Calculated properties

Crystal	Space group	Theory	Result
WCo₅Ga₄	#123	r2SCAN meta-GGA	average Bader volume of W 14.9 Å³; average Bader volume of Co 11.9 Å³; average Bader volume of Ga 11.5 Å³
V₂Ni₃Pd₂	#12	r2SCAN meta-GGA	average Bader volume of V 9.7 Å³; average Bader volume of Ni 12.0 Å³; average Bader volume of Pd 15.7 Å³
YScInGa	#216	r2SCAN meta-GGA	average Bader volume of Y 17.2 Å³; average Bader volume of Sc 13.7 Å³; average Bader volume of In 31.7 Å³; average Bader volume of Ga 28.1 Å³
AgAs₁₅	#2	r2SCAN+rVV10	average Bader volume of Ag 23.7 Å³; average Bader volume of As 24.2 Å³
Hf2Ir3Al9	Cmcm	r2SCAN meta-GGA	average Bader volume of Hf 15.7 Å³; average Bader volume of Ir 37.4 Å³; average Bader volume of Al 8.3 Å³
CoNiRh	#44	r2SCAN meta-GGA	average Bader volume of Co 10.5 Å³; average Bader volume of Ni 10.8 Å³; average Bader volume of Rh 14.6 Å³
BaAu₆Sn₄	#174	r2SCAN meta-GGA	average Bader volume of Ba 26.8 Å³; average Bader volume of Au 25.0 Å³; average Bader volume of Sn 22.0 Å³
Au₅As	#38	r2SCAN meta-GGA	average Bader volume of Au 18.0 Å³; average Bader volume of As 16.9 Å³